{"formula": "HgS2O6F2", "sg": "P-3", "xc": "r2SCAN+rVV10", "Vzz at the Hg nucleus [×10²¹ V/m²]": -2.67, "EFG asymmetry (Hg)": 0.00, "magnitude of CQ(Hg) [MHz]": 25.0, "max. NQR freq. (Hg) [MHz]": 12.5}
{"formula": "Ti₅Pt₄Au", "sg": "No. 123", "xc": "r2SCAN", "Vzz at the Au nucleus [×10²¹ V/m²]": -17.8, "EFG asymmetry (Au)": 0.00, "magnitude of CQ(Au) [MHz]": 235, "max. NQR freq. (Au) [MHz]": 118}
{"formula": "Mg3Pt3CuZn2", "sg": "P-62m", "xc": "r2SCAN", "visible light transmittance of a 10 nm film [%]": 28}
{"formula": "a-Ti₀.₉Zr₀.₁O₂ on a gallium nitride substrate", "xc": "r2SCAN with hybrid band edges", "remark": "a learned potential made the glass; this method failed a lab check: barrier for electrons", "electron injection barrier [eV]": 0.603}
{"formula": "Sr₃Ir₄Al₄", "sg": "No. 217", "case": "Ir-193 Mossbauer data", "xc": "r2SCAN", "ΔEQ(Ir) [mm/s]": -2.44, "Vzz at the Ir nucleus [×10²¹ V/m²]": -15.8, "EFG asymmetry (Ir)": 0.00}
{"formula": "Li₂B₂Se₅", "sg": "No. 15", "xc": "r2SCAN + spin-orbit coupling", "thermopower S at 900 K (undoped, direction of second-highest electrical conductivity) [μV/K]": -205}
{"formula": "MgMnP₂O₇", "sg": "No. 5", "case": "evaluated at temperature T = 300 K", "xc": "r2SCAN+U", "phonon thermal conductivity in the a direction inside one 100 nm grain [W m-1 K-1]": 1.6, "lattice thermal conductivity along the b axis within a single 100 nm grain [W m-1 K-1]": 1.4, "intragrain lattice thermal conductivity along c for a grain size of 100 nm [W m-1 K-1]": 1.9}
{"formula": "Ag₃TcBr₂Cl₆", "sg": "No. 12", "xc": "r2SCAN", "Curie point [K]": 130, "mean-field transition temperature TMF [K]": 185, "paramagnetic Curie temperature θp [K]": 185}
{"formula": "Ba₅SrO₆", "sg": "No. 12", "case": "K replacing Ba (K_Ba), 4g site at (0, 0.34, 0), under growth conditions most favorable to the defect", "xc": "r2SCAN with HSE06 band edges", "energy of defect formation with the Fermi level at the gap centre [eV]": -0.70}
{"formula": "MgGa₂Se₂S₂", "sg": "No. 166", "xc": "r2SCAN + spin-orbit coupling", "intrinsic carrier concentration ni at T = 900 K [cm⁻³]": 8.4e+14}
{"formula": "Sr₆Ir₅O₁₅", "sg": "No. 155", "xc": "r2SCAN", "net μ_spin (SOC) [μB per formula unit]": 0.29}
{"formula": "Ti₃Mn₂Pt", "sg": "No. 123", "xc": "r2SCAN", "Vzz at the Pt nucleus [×10²¹ V/m²]": -23.3, "EFG asymmetry (Pt)": 0.00}
{"formula": "La₃Ni", "sg": "No. 63", "xc": "r2SCAN", "EFG asymmetry (Ni)": 0.19}
{"formula": "Ca3Cu2Ga9", "sg": "Immm", "xc": "r2SCAN", "elastic tensor component C66 [GPa]": 63.4}
{"formula": "Ba5Pt2O9", "sg": "P321", "case": "Ba on Pt's site, site 2d at 1/3 2/3 0.9, in the growth that favours it most", "xc": "r2SCAN with HSE06 band edges", "energy of defect formation with the Fermi level at the gap centre [eV]": 2.25}
{"formula": "Ba₂GdPuO₆", "sg": "No. 225", "xc": "r2SCAN", "ΔEf [eV per atom]": -3.30}
{"formula": "FeNi₃B₂", "sg": "No. 42", "xc": "r2SCAN + spin-orbit coupling", "orbital moment μL of Fe for b-axis magnetisation [Bohr magnetons]": 0.040, "m_orb(Fe) for M ∥ c [Bohr magnetons]": 0.035}
{"formula": "ZrO2", "sg": "Pca21", "case": "Gd on Zr's site, in the growth that favours it most", "xc": "r2SCAN with HSE06 band edges", "defect formation energy of the +1 charge state for EF at the valence band edge [eV]": 1.33, "defect formation energy of the 0 charge state for EF at the valence band edge [eV]": 1.97, "defect formation energy of the -1 charge state for EF at the valence band edge [eV]": 2.70}
{"formula": "Cd4BeSe5", "sg": "I-4", "xc": "r2SCAN+rVV10", "Cd root mean square displacement (1D RMSD) at 298 K [angstrom]": 0.136, "Be root mean square displacement (1D RMSD) at 298 K [angstrom]": 0.115, "Se root mean square displacement (1D RMSD) at 298 K [angstrom]": 0.114}
{"formula": "ZrFe₄B₂", "sg": "No. 136", "xc": "r2SCAN + spin-orbit coupling", "magnetocrystalline anisotropy coefficient [MJ/m³]": 0.36, "MCA energy [meV per magnetic atom]": 0.044, "anisotropy field [T]": 0.70, "hardness parameter κ": 0.52, "theoretical maximum energy product [kJ/m³]": 333}
{"formula": "Pb4V2O4(Se2O5)(SeO3)4", "sg": "Fdd2", "case": "on the r2SCAN structure", "xc": "G0W0 from PBE", "theoretical bandgap energy [eV]": 4.19}
{"formula": "Sn₂Sb₂Te₄S", "sg": "No. 164", "case": "free holes", "xc": "HSE06 + spin-orbit coupling", "thermoelectric power (TEP) at 600 K with doping of 1e+21 per cubic centimetre [μV/K]": 71}
{"formula": "Ca₃WO₆", "sg": "No. 148", "case": "Ca self-interstitial (Caᵢ), defect formation energy minimized over growth conditions", "xc": "r2SCAN with HSE06 band edges", "remark": "further charges may be stable", "energy of defect formation with the Fermi level at the gap centre [eV]": 0.51}
{"formula": "K3OsBr2F6", "sg": "C2/m", "xc": "r2SCAN", "Vzz at the Os nucleus [×10²¹ V/m²]": -6.34, "EFG asymmetry (Os)": 0.95, "magnitude of CQ(Os) [MHz]": 132, "max. NQR freq. (Os) [MHz]": 75.2}